{"formula": "amorphous In-Zn oxide (In:Zn = 1:2)", "case": "H on metal at an O vacancy holding one H (charge -1; with two electrons trapped on metals)", "xc": "HSE06 on r²SCAN geometries", "remark": "such values missed their lab check, which had only other elements; a learned potential made the glass; most sites may ionize in a larger cell; some sites include a lasting rearrangement of the glass; most sites are probably less stable than at charge +1", "size of the quadrupole coupling C_Q of ²H (mean over the 10 sites where it's bonded to 2 Zn) [MHz]": 0.059}
{"formula": "amorphous In-Ga oxide (In:Ga = 3:1)", "case": "H on metal at an O vacancy holding one H (charge +1)", "xc": "r²SCAN", "remark": "such values missed their lab check, which had only other elements; a learned potential made the glass; some sites aren't minima in HSE06; some sites include a lasting rearrangement of the glass", "size of the quadrupole coupling C_Q of ²H (mean over 24 sites) [MHz]": 0.047, "size of the quadrupole coupling C_Q of ²H (lowest of 24 sites) [MHz]": 0.023, "size of the quadrupole coupling C_Q of ²H (highest of 24 sites) [MHz]": 0.082, "scatter (1σ) of the size of the quadrupole coupling C_Q of ²H (over 24 sites) [MHz]": 0.018, "size of the quadrupole coupling C_Q of ²H (mean over the 9 sites where it's bonded to 2 In) [MHz]": 0.040, "size of the quadrupole coupling C_Q of ²H (mean over the 5 sites where it's bonded to 3 In) [MHz]": 0.029}
{"formula": "amorphous Ga-Zn oxide (Ga:Zn = 5:1)", "case": "H on metal at an O vacancy holding one H (charge +1)", "xc": "LAK on r²SCAN geometries", "remark": "such values missed their lab check, which had only other elements; a learned potential made the glass; some sites include a lasting rearrangement of the glass", "size of the quadrupole coupling C_Q of ²H (mean over 24 sites) [MHz]": 0.084, "size of the quadrupole coupling C_Q of ²H (lowest of 24 sites) [MHz]": 0.063, "size of the quadrupole coupling C_Q of ²H (highest of 24 sites) [MHz]": 0.110, "scatter (1σ) of the size of the quadrupole coupling C_Q of ²H (over 24 sites) [MHz]": 0.013, "size of the quadrupole coupling C_Q of ²H (mean over the 7 sites where it's bonded to 1 Ga) [MHz]": 0.082, "size of the quadrupole coupling C_Q of ²H (mean over the 14 sites where it's bonded to 2 Ga) [MHz]": 0.085}
{"formula": "InGaZnO4 in the amorphous state", "case": "hydroxyl's H at interstitial H (charge +1)", "xc": "LAK on r²SCAN geometries", "remark": "such values missed their lab check, which had only other elements; a learned potential made the glass; some sites aren't minima in HSE06; some sites include a lasting rearrangement of the glass", "size of the quadrupole coupling C_Q of ²H (mean over the 4 sites where its O is bonded to 2 In) [MHz]": 0.251, "size of the quadrupole coupling C_Q of ²H (mean over the 7 sites where its O is bonded to 2 In and 1 Ga) [MHz]": 0.260, "size of the quadrupole coupling C_Q of ²H (mean over the 9 sites where its O is bonded to 1 In and 1 Ga) [MHz]": 0.191}
{"formula": "amorphous 2:2:1 indium-gallium-zinc oxide", "case": "hydroxyl's H at interstitial H (charge -1; with two electrons trapped on metals)", "xc": "HSE06 on r²SCAN geometries", "remark": "such values missed their lab check, which had only other elements; a learned potential made the glass; some sites may ionize in a larger cell; some sites aren't minima in HSE06; some sites include a lasting rearrangement of the glass; most sites are probably less stable than at charge +1", "size of the quadrupole coupling C_Q of ²H (mean over 33 sites) [MHz]": 0.239, "size of the quadrupole coupling C_Q of ²H (lowest of 33 sites) [MHz]": 0.115, "size of the quadrupole coupling C_Q of ²H (highest of 33 sites) [MHz]": 0.313, "scatter (1σ) of the size of the quadrupole coupling C_Q of ²H (over 33 sites) [MHz]": 0.044, "size of the quadrupole coupling C_Q of ²H (mean over the 5 sites where its O is bonded to 2 In) [MHz]": 0.254}